Simulation summary

GaTi4Si3Se4 (P-42m); r2SCAN; formation energy per atom: -0.9 eV per atom
cubic Y2O3 (Pn-3m, no. 224); r2SCAN; formation energy per atom: -3.4 eV per atom; vs measured: Y2O3 (C-type, Ia-3): formation enthalpy -1905 kJ/mol
tetragonal KW3Si6 (P4/nmm, no. 129), spin-paired calculation; r²SCAN+rVV10; formation energy per atom: 0.0 eV per atom
hexagonal Gd2V2O2Se3 (P63/mmc, no. 194); r2SCAN; formation energy per atom: -2.3 eV per atom
Cs2Ti9Pb5Bi6 (R-3m); r²SCAN+rVV10; formation energy per atom: -0.3 eV per atom
monoclinic ordered TiGe0.25Si0.75 (P21/m, no. 11); r2SCAN; formation energy per atom: -0.7 eV per atom
triclinic CsTeOF5 (P1, no. 1); r2SCAN; formation energy per atom: -2.3 eV per atom
Ag2ScAlHf2Se8 (P2221); HSE06; formation energy per atom: -1.2 eV per atom
Os7Si8 (R3); r2SCAN; formation energy per atom: -0.3 eV per atom
orthorhombic Nb3WCrSiB2 (Fmm2, no. 42); r2SCAN; formation energy per atom: -0.6 eV per atom
tetragonal K2Ag2PdTe3 (P4/nmm, no. 129); r²SCAN+rVV10; formation energy per atom: -0.6 eV per atom
Hf2Ta4Rh5Ir2Sb7 (P1); r2SCAN; formation energy per atom: -0.7 eV per atom